Computed values

Formula; Symmetry; Case; Method; Lowest optical phonon at the zone centre (negative if imaginary) [cm⁻¹]
Be4Te3Se; Amm2; +3% biaxial strain in the (010) plane, other dimensions held; PET-MAD-S 1.6+D3(BJ) (machine-learned potential); 33.04